Calculated properties

formula, space group, system, method, remark, ⁸⁹Y principal hyperfine coupling constant (smallest in magnitude) [MHz], ⁸⁹Y hyperfine A-tensor eigenvalue of second-largest magnitude [MHz], largest-magnitude principal value of the ⁸⁹Y hyperfine tensor [MHz]
cubic Y2O3, Ia-3, "interstitial O next to interstitial O, charge +1, spin 1/2, about C1 symmetry, nucleus: Y with 6 O at 2.16 to 2.32 Å, 2.3 Å from the atom with the most spin", HSE, the isotropic part lacks core polarization, 2.65, 2.94, 3.16